Simulation summary

Compound, Space group, System, Theory, Remark, Formation energy [eV]
InGa2N2As, P3m1, "V(As)^0 defect, 24-atom cell, from the pure elements", optB88-vdW, doubtful: it includes the strain energy of another functional's geometry, 0.96
Fe2NiGa, P4/mmm, "Fe(Ga)^0 defect, 32-atom cell, from the pure elements", MACE-MPA-0 (machine-learned potential), -, 0.72